DFT results

| Formula | Case | Method | Remark | ΔE_diss(0 K) [eV] |
|---|---|---|---|---|
| gas-phase dissociation PhNMe2 → C7H8N (SMILES C[N]c1ccccc1) + CH3 | parent molecule: N,N-dimethylaniline | r2SCAN-D4//ωB97X-D3(BJ) | not checked against measurements | 2.61 |
| gas-phase dissociation WF5(NHtBu) → WF5 + NHtBu | - | ωB97M-V//ωB97X-D3(BJ) | not checked against measurements | 3.14 |
| gas-phase dissociation SiF3(StBu) → SiF2(StBu) + F | - | B2GP-PLYP-D3(BJ)//ωB97X-D3(BJ) | not checked against measurements | 6.80 |
| AlH(PH3) → Al(PH3) + H (gas phase) | - | CCSD(T)//ωB97X-D3(BJ) | not checked against measurements | 3.01 |
| gas-phase dissociation AsH2(vinyl) → AsH(vinyl) + H | - | r2SCAN-D4//ωB97X-D3(BJ) | not checked against measurements | 2.82 |
| reaction Y(OH)2(g) → Y(OH)(g) + OH(g) | - | CCSD(T)//ωB97X-D3(BJ) | not checked against measurements | 4.86 |
| CF2Cl2 → CFCl2 + F (gas phase) | - | ωB97M-V//ωB97X-D3(BJ) | not checked against measurements | 4.94 |
| the gas-phase dissociation GeCl2(NMe3) → GeCl2 + NMe3 | - | B2GP-PLYP-D3(BJ)//ωB97X-D3(BJ) | not checked against measurements | 1.24 |
| gas-phase dissociation IrMeCl3 → IrCl3 + CH3 | - | PBE0-D3(BJ)//ωB97X-D3(BJ) | not checked against measurements | 2.26 |
| the gas-phase dissociation AlFBr → AlF + Br | - | B2GP-PLYP-D3(BJ)//ωB97X-D3(BJ) | not checked against measurements | 2.24 |
| gas-phase dissociation Cu(acac)(OH2) → Cu(OH2) + acac | acac: acetylacetonato | ωB97M-V//ωB97X-D3(BJ) | not checked against measurements | 3.89 |
| RuO2H2 → Ru(O)H2 + O (gas phase) | - | CCSD(T)//ωB97X-D3(BJ) | not checked against measurements; some of this molecule's thresholds have a large triples correction | 5.67 |
| GaH2(OH2) → GaH(OH2) + H (gas phase) | - | B2GP-PLYP-D3(BJ)//ωB97X-D3(BJ) | not checked against measurements | 1.75 |
| gas-phase dissociation AlMe(acac) → AlMe + acac | acac: acetylacetonato | PBE0-D3(BJ)//ωB97X-D3(BJ) | not checked against measurements | 4.10 |
| gas-phase dissociation RuCp(dmpd) → Ru(dmpd) + Cp | dmpd: 2,4-dimethylpentadienyl | ωB97M-V//ωB97X-D3(BJ) | not checked against measurements | 5.35 |
| gas-phase dissociation RhCp(C2H4)(CO) → RhCp(C2H4) + CO | - | B2GP-PLYP-D3(BJ)//ωB97X-D3(BJ) | not checked against measurements | 2.34 |
| WH2Cl2 → WHCl2 + H (gas phase) | - | ωB97M-V//ωB97X-D3(BJ) | not checked against measurements | 2.92 |
| the gas-phase dissociation ZrCpH → ZrCp + H | - | ωB97M-V//ωB97X-D3(BJ) | not checked against measurements; a ground state's spin is unsure | 3.25 |
| gas-phase dissociation AlMe2(O2CH) → AlMe2 + O2CH | - | B2GP-PLYP-D3(BJ)//ωB97X-D3(BJ) | not checked against measurements | 6.14 |
| GeF2Br → GeF2 + Br (gas phase) | - | B2GP-PLYP-D3(BJ)//ωB97X-D3(BJ) | not checked against measurements | 1.08 |
| the gas-phase dissociation BMe2F → BMeF + CH3 | - | B2GP-PLYP-D3(BJ)//ωB97X-D3(BJ) | not checked against measurements | 4.43 |
| gas-phase dissociation AlMe(vinyl) → AlMe + C2H3 | - | r2SCAN-D4//ωB97X-D3(BJ) | not checked against measurements | 2.34 |
| gas-phase dissociation PCl2(OiPr) → PCl2 + OiPr | - | PBE0-D3(BJ)//ωB97X-D3(BJ) | not checked against measurements | 3.62 |
| the gas-phase dissociation WCl5(C2H4) → WCl4(C2H4) + Cl | - | PBE0-D3(BJ)//ωB97X-D3(BJ) | not checked against measurements; a ground state's spin is unsure | 2.49 |